Computed values

## clean β2(2×4) reconstruction of InAs(001), reaction CCl4(g) → CCl3* + Cl* (dissociative adsorption; CCl3 goes to the As atom and Cl to the In atom) at a threefold atom at the trench's edge and the dimer atom that it bears (bare In and bare As), 2.96 nm² cell
r²SCAN+rVV10 results
C-As bond length of the newly formed bond in the product: 2.02 Å
Cl-In bond length of the newly formed bond in the product: 2.38 Å